Calculated properties

| compound | symmetry | system | method | remark | A_iso(⁶⁹Ga) [MHz] | anisotropic part (A∥ − a_iso)/2 of the ⁶⁹Ga hyperfine interaction [MHz] |
|---|---|---|---|---|---|---|
| wurtzite GaN | P63mc | Sc on Ga's site next to a vacancy of Ga, charge -2, spin 1/2, about C1 symmetry, nucleus: Ga with 4 N at 1.92 to 1.96 Å, 1.92 Å from the atom with the most spin, the higher in isotropic coupling's size of 2 such | HSE06 | the isotropic part lacks core polarization | -103 | 1.11 |